We ran r2SCAN on Hf3Se4 (space group C2/m, no. 12) and found that its N(E) within ~0.2 eV of EF is 0.452 states/eV per atom. We ran r2SCAN+SOC on the (11-20) surface plane of La3P2S (space group P-3m1, no. 164) (8.4 Å film) and found that its N(E) within ~0.2 eV of EF is 0.438 states/eV per atom.